{"formula": "ScPt5Sn2", "sg": "I4/mmm", "xc": "PET-OMAD-S (machine-learned potential)", "formation energy [eV/atom]": -0.59}
{"formula": "Ag2SbInSe4", "sg": "Ama2", "xc": "WC", "remark": "doubtful: it includes the strain energy of another functional's geometry", "formation energy [eV/atom]": -0.09}
{"formula": "LiScHf2O6", "sg": "R3", "xc": "r²SCAN", "formation energy [eV/atom]": -3.63}
{"formula": "SrMoO4", "sg": "I4/mcm", "xc": "GGA-PBEsol", "formation energy [eV/atom]": -2.58, "experimental value": "SrMoO4 (I41/a): formation enthalpy = -2.67 eV/atom (298 K)"}
{"formula": "MgY2SiSe6", "sg": "R-3", "xc": "SevenNet-l3i5 (machine-learned potential)", "formation energy [eV/atom]": -1.17}
{"formula": "SrCd2H6", "sg": "C2/m", "xc": "r²SCAN", "formation energy [eV/atom]": -0.04}
{"formula": "NaCuSe", "sg": "P63/mmc", "xc": "LDA", "formation energy [eV/atom]": -0.61}
{"formula": "ZrZnInAl", "sg": "Pmmm", "xc": "PET-OMat-S (machine-learned potential)", "formation energy [eV/atom]": -0.35}